Y2Pt6Si (C2/m), (001) surface, 11.7 Å film; HSE06; workfunction 4.64 eV
intermetallic CrIrCo₂ (Cmcm), (001) surface, 4.0 Å thick; HSE03 (remark: doubtful); workfunction 4.67 eV
intermetallic Mg₃La₃Ir₂Au (P6̄2m), (101̄0) surface, 19.6 Å thick; r2SCAN; workfunction 2.38 eV
intermetallic Zr₃PtCu₂Al₃ (P6̄2m), (101̄0) surface, 5.7 Å thick; HSE06; workfunction 3.16 eV
intermetallic Ti₅MoMn₆, (001)-oriented film, approximately 12 Å thick, {110} in cubic notation, with niobium replacing the outermost titanium; PBEsol; workfunction 4.63 eV
intermetallic Pd₄Au₄Bi, (100)-oriented film, film thickness ~9 Å, plane indexed on the ordered lattice; r2SCAN; workfunction 4.73 eV
RuNi3Al4 (P4/mmm), (110) surface, 8.3 Å film; N12; workfunction 4.58 eV
Sc3CP (Cmcm), (110) surface, 6.6 Å film; HSE06; workfunction 3.45 eV
intermetallic Pt₄Pd₄Zn (I4/mmm), (100) surface, 8.2 Å thick; r2SCAN; workfunction 4.94 eV
intermetallic Ta₂Fe₃Co, (101̄0)-oriented film, film thickness ~12 Å, plane indexed on the ordered lattice; PBEsol; workfunction 4.36 eV
Mg₃CuAl₃Ge₂ (magnesium copper aluminum germanide) (P6̄2m), (101̄0) surface, 5.8 Å thick; r2SCAN (remark: doubtful); workfunction 4.20 eV
intermetallic LaIrSn₃ (I4mm), (100) surface, 4.8 Å thick; r2SCAN; workfunction 4.07 eV
intermetallic MgZnIn (P6̄m2), (112̄0) surface, 11.6 Å thick; r2SCAN; workfunction 4.17 eV
intermetallic Pd₂Ga₂Al (P3̄m1), (101̄0) surface, 11.0 Å thick; optPBE-vdW; workfunction 4.75 eV
MgY₃N (magnesium yttrium nitride), (101̄0)-oriented film, approximately 8 Å thick, {211} in cubic notation, with scandium replacing the outermost yttrium; SOGGA; workfunction 3.06 eV
YSc2Al6 (P6/mmm), (10-10) surface, 13.4 Å film; r2SCAN; workfunction 4.46 eV
intermetallic Ta₃WMo₂ (Cmmm), (100) surface, 11.5 Å thick; r2SCAN; workfunction 4.80 eV
intermetallic Zr₃Co₂Cu₃ (P6̄2m), (101̄0) surface, 11.3 Å thick; r2SCAN; workfunction 3.69 eV
Hf₂TaSi₂ (hafnium tantalum silicide), (100)-oriented film, ca. 14 Å thick, in the ordered crystal's own setting, outermost Hf sites occupied by Zr; r2SCAN; workfunction 3.73 eV
intermetallic TiPdIn (P6̄2m), (101̄0) surface, 11.0 Å thick; PBEsol; workfunction 4.44 eV
intermetallic FeZn (P4/mmm), (110) surface, 5.4 Å thick; PBEsol; workfunction 4.46 eV
Sc₃BiTe₂ (scandium bismuth telluride) (I4/mmm), (110) surface, 8.8 Å thick; PBEsol; workfunction 3.45 eV
intermetallic PtCu₄ (I4/m), (001) surface, 3.7 Å thick; SOGGA; workfunction 4.97 eV
intermetallic LaRuSn, (001)-oriented film, ca. 10 Å thick, in the ordered crystal's own setting, outermost La sites occupied by Y; SG4; workfunction 3.19 eV